Simulation summary

initially bare GaN(10-10), after replacing 2 N by 3 O at 4.1 places per nm², reaction 2 N(surface) + 3/2 O2(g) → 3 O(surface) + N2(g), 0.99 nm² cell; HSE06//r2SCAN+rVV10 (remark: not checked against measurements); integral reaction energy at this coverage, averaged from zero coverage -8.32 eV
S adsorbed on clean Ge(100)-p(2×2) with tilted dimers, 9.4 atoms/nm², reaction 1/2 S2(g) → S(surface), periodic surface cell, 1.28 nm² in area; RPBE//r2SCAN+rVV10 (remark: r2SCAN+rVV10 missed its lab check on metals; a rebuilt layer, which a real surface needn't reach); integral reaction energy at this coverage, averaged from zero coverage -1.19 eV; coverage-averaged reaction energy, 6.2 nm⁻² → this coverage -0.83 eV